Computed values

Compound  Symmetry  Case  Theory  Remark  Result
ZrSeS  P2_13  -  DFT-PBEsol  without LO-TO splitting  highest-frequency Γ mode without LO–TO splitting 285 cm^-1
FeNi3B4  Cm  +0.75% shear strain between [010] and [001]  SevenNet-0 (machine-learned potential)  -  strain energy E_s 0.110 meV/atom; shear stress component 0.586 GPa
Bi3SbTe6  R3m  under biaxial strain of -0.5% in the (0001) plane  HSE03  -  calculated bandgap energy 0.59 eV
ordered CoGe0.4Si0.6  C2/m  -  DFT-PBEsol  -  magnetic moment 0.19 μB/atom